Computed values

Calculations on the point defect Nᵢ in hafnium (P6₃/mmc, no. 194) (at 1 bar N₂, assuming no compound formation) with r2SCAN+rVV10 on rescaled r2SCAN geometries (remark: the same calculation in r2SCAN missed its lab check on heats of solution; beyond the dilute limit, so only a formal value) yield a log10 of the equilibrium concentration of dissolved N in atoms per host atom at 100 °C of 55.8, a log10 of the equilibrium concentration of dissolved N in atoms per host atom at 400 °C of 28.9 and a log10 of the equilibrium concentration of dissolved N in atoms per host atom at 800 °C of 16.6.
Calculations on the point defect Nᵢ in zirconium (P6₃/mmc, no. 194) (p(NH₃) = p(H₂) = 1 bar, assuming no compound formation) with RPBE on rescaled r2SCAN geometries (remark: the same calculation in r2SCAN missed its lab check on heats of solution; beyond the dilute limit, so only a formal value) yield a log10 of the equilibrium concentration of dissolved N in atoms per host atom at 100 °C of 39.6, a log10 of the equilibrium concentration of dissolved N in atoms per host atom at 400 °C of 22.6 and a log10 of the equilibrium concentration of dissolved N in atoms per host atom at 800 °C of 14.8.
With r2SCAN+rVV10 on rescaled r2SCAN geometries, we obtain for the point defect Nᵢ in niobium metal (Im-3m, no. 229) (p(NH₃) = p(H₂) = 1 bar, assuming no compound formation) (remark: the same calculation in r2SCAN missed its lab check on heats of solution; beyond the dilute limit, so only a formal value) a log10 of the equilibrium concentration of dissolved N in atoms per host atom at 100 °C of 32.9, a log10 of the equilibrium concentration of dissolved N in atoms per host atom at 400 °C of 19.0 and a log10 of the equilibrium concentration of dissolved N in atoms per host atom at 800 °C of 12.8.
With r2SCAN+rVV10 on rescaled r2SCAN geometries, we obtain for interstitial N in TiAl3 (I4/mmm) (under 1 bar each of NH3 and H2, if no compound forms) (remark: not checked against measurements; beyond the dilute limit, so only a formal value) a log10 of the equilibrium concentration of dissolved N in atoms per host atom at 100 °C of 5.9, a log10 of the equilibrium concentration of dissolved N in atoms per host atom at 400 °C of 3.8 and a log10 of the equilibrium concentration of dissolved N in atoms per host atom at 800 °C of 3.0.